{"formula": "tetragonal AgAl₃", "sg": "P4/mmm", "case": "neutral vacant aluminum site (next to 12 Al), (001) biaxial strain ε = -1%, 32-atom cell, Ag-rich limit", "xc": "RPBE", "remark": "doubtful: it includes the strain energy of another functional's geometry", "formation energy [eV]": 0.82}
{"formula": "MnFe", "sg": "P4/mmm", "xc": "WC", "remark": "doubtful: it includes the strain energy of another functional's geometry", "formation energy [eV/atom]": 0.05}